Computed values

non-crystalline InGaZnO4, In atom (bonded to 5 O; to 6 O without the defect; 2.52 Å from the defect) at an O vacancy holding two H (charge +2; as one H on metal and a hydroxyl; the missing O was bonded to 2 In, 1 Ga and 1 Zn; nearest metals Ga at 2.0 Å, In at 2.2 Å, Zn at 2.5 Å, In at 2.5 Å and Zn at 3.2 Å) by DFT-r2SCAN (remark: not checked against measurements; a learned potential made the glass; without the cell's charged background, about 0.2 eV higher per unit of positive charge; with the core hole its sign may differ) -> initial-state In 1s binding-energy shift (relative to its element's mean in the defect-free film) 0.35 eV, initial-state In 1s binding-energy shift (relative to the same atom without the defect) 0.38 eV
silicon nitride wet-etch step in which H2O cleaves the Si-N bond of the model cluster Si(OH)3-NHSiH3 in aqueous solution, associative route in pure H₂O, 3 explicit waters in addition to the reactants by DLPNO-CCSD(T)/CBS//B3LYP-D4 plus ωB97M-V/SMD solvation (remark: this method missed its lab check) -> Gibbs energy of the reactant complex relative to the separated reactants (25 °C) 16.1 kJ/mol, Gibbs energy of the first transition state relative to the separated reactants (Si-O forms and 2 H transfers, 25 °C) 98.4 kJ/mol, Gibbs energy of the intermediate relative to the separated reactants (adduct, 25 °C) 30.3 kJ/mol, Gibbs energy of the product complex relative to the separated reactants (25 °C) -16.4 kJ/mol